At the r2SCAN+rVV10//rev-vdW-DF2 level, the surface reaction CH2OH_ads → CH2_ads + OH_ads over Ru(10-11) (remark: the same calculation in rev-vdW-DF2 missed its lab check) shows an E_TS − E_IS, with the adsorbed reactant as initial state of 0.48 eV. According to r2SCAN+rVV10//rev-vdW-DF2, the reaction MoHCp(CO)2* → MoH(CO)2* + (Cp)* on Mo(110) (remark: the same calculation in rev-vdW-DF2 missed its lab check; a lower path, on which other bonds change too, may exist; DFT didn't follow the whole path) has an E_TS − E_IS, with the adsorbed reactant as initial state of 2.14 eV.